First-principles data

1. HfSi3C2Ge2 [P3m1, trigonal], at 8 gigapascals: PW91 density of states within about 0.2 eV of the Fermi level 0.253 states/eV per atom
2. TaV2MoSe6 [R3, rhombohedral]: DFT (PBE) density of states within about 0.2 eV of the Fermi level 0.609 states/eV per atom, spin polarisation near the Fermi level 62.47 %, largest spin moment on one atom 1.573 μB
3. YCoCu [Imma, orthorhombic]: DFT-LDA density of states within about 0.2 eV of the Fermi level 0.965 states/eV per atom, spin polarisation near the Fermi level -32.46 %, largest spin moment on one atom 0.412 μB
4. ZrMo3N4 [P-3m1]: DFT-LDA density of states within about 0.2 eV of the Fermi level 0.389 states/eV per atom